r2SCAN gives monoclinic Ga2F3 (space group C2/m) a formation energy of -2.1 eV per atom.

PBEsol predicts that cubic Co13Sn3 (space group Pm-3m) has a formation energy of 0.1 eV per atom.

PET-OMat-S (machine-learned potential) gives trigonal ordered Mg0.25Zn0.75Se0.5Te0.5 (space group P3m1) a formation energy of -0.6 eV per atom.

AM05 gives SnPbSSe (space group P2/m) (remark: doubtful: it includes the strain energy of another functional's geometry) a formation energy of -0.4 eV per atom.

PET-OMat-S (machine-learned potential) gives tetragonal CdCuZn2Se4 (space group I-42m) a formation energy of -0.5 eV per atom.

MACE-MPA-0 (machine-learned potential) predicts that tetragonal Sr2ZrAu3Sb4 (space group P-4m2) has a formation energy of -0.6 eV per atom.

PET-MAD-S 1.6 (machine-learned potential) predicts that monoclinic C6H3F3 (space group C2/c) (remark: doubtful: it includes the strain energy of another functional's geometry) has a formation energy of -0.5 eV per atom.

MS0 gives monoclinic TiMnTe4 (space group C2/m) (remark: doubtful: it includes the strain energy of another functional's geometry) a formation energy of -0.5 eV per atom.

BLYP gives monoclinic Ta2NbW2Mo4 (space group C2/m) (remark: doubtful: it includes the strain energy of another functional's geometry) a formation energy of -0.1 eV per atom.

AM05 gives tetragonal Mn2FeNi2CoAl2 (space group P-4m2) (remark: doubtful: it includes the strain energy of another functional's geometry) a formation energy of -0.3 eV per atom.

r2SCAN gives hexagonal ScPd6Pb2 (space group P-62m) a formation energy of -0.5 eV per atom.

PBEsol+D3(BJ) predicts that orthorhombic Zn5CdGeO8 (space group Immm) has a formation energy of -1.5 eV per atom.

r2SCAN gives hexagonal AgAl3 (space group P63/mmc) a formation energy of 0.2 eV per atom.

rVV10 predicts that monoclinic NbWMoSe6 (space group Cm) has a formation energy of -0.6 eV per atom.

r2SCAN+rVV10 gives monoclinic ordered ScSn0.5Ge0.5SbTe4 (space group Pm) a formation energy of -0.6 eV per atom.

PBEsol gives monoclinic Lu2Si2S7 (space group C2/m) a formation energy of -1.1 eV per atom.